First-principles data

Compound, Space group, System, Theory, Remark, Mean electron mass [electron masses]
elpasolite Cs2KInF6, Fm-3m, applied [110]–[001] shear of +1.5%, DFT (PBE), -, 0.57
WSSe, P-3m1, "[11-20] axis strained by +2%, remaining dimensions unchanged", PBE+D3(BJ), doubtful, 0.55
AlPN2, -, "two-dimensional (2D) nanosheet, both in-plane lattice constants changed by +0.8%", PBE+D4, -, 0.30
ZnGeN2, P2_1/c, "[100] axis strained by +2%, remaining dimensions unchanged", DFT-LDA, -, 0.21
Sb4S3Te3, -, "two-dimensional (2D) nanosheet, both in-plane lattice constants changed by +2%", PBE+D3(BJ), -, 0.15
GeSi4C7, P-6, applied [11-20]–[1-100] shear of +0.75%, GFN1-xTB (tight binding), -, 0.34
spinel Y2CdS4, -, under an applied pressure of 1.5 GPa, r2SCAN+D3(BJ)-ATM, -, 0.26
CdZnTe2 (cadmium zinc telluride), P3m1, -, optB88-vdW, -, 0.05
LuGe2TaO6, Fm-3m, -, DFT (PBEsol), -, 0.28
C5Si, P3m1, -, r2SCAN meta-GGA, -, 0.42
TiSiO4, F-43m, -, DFT (PBEsol), doubtful, 3.89
AgLiTaNbO6, R3, -, mBJ, -, 1.53
TiHfO4 (titanium hafnium oxide), Cmmm, +1.6% (001) biaxial strain, DFT (PBEsol), -, 0.96
In2ScAlN4 (indium scandium aluminum nitride), Pm, fixed In2GaAlN4 cell, DFT (PBE), -, 0.21
MgAl2ZrO6 (magnesium aluminum zirconium oxide), Imm2, -, PW91, doubtful, 2.21
TaNb3N4 (tantalum niobium nitride), C2, applied [100]–[001] shear of +2.25%, DFT-LDA, "doubtful: the k-points may have missed a band edge, or a crossing of bands", 0.50
BAl7N8, P3m1, -, DFT (PBEsol), -, 0.37
Ba2ZrPbO6 (barium zirconium lead oxide), P4/mmm, -, DFT (PBE), -, 0.29
W3MoS3Se5, P3m1, -2.4% (0001) biaxial strain, PBE+D3(BJ), -, 0.53
MnGaS2I, P2/m, -, DFT (PBE), -, 0.76
MoSSe, P-6m2, uniaxially strained by -1.5% along [11-20], r2SCAN+rVV10, doubtful, 0.53
InGa2AlO6 (indium gallium aluminum oxide), Cm, +2% biaxial (010) strain at constant perpendicular cell length, revPBE+D3(BJ), -, 0.24
Si6GeC5, P31m, +1.5% uniaxial strain along [11-20], r2SCAN meta-GGA, -, 0.32
CsBa2PI2, P-6m2, applied [0001]–[11-20] shear of +3.38%, DFT-LDA, -, 0.37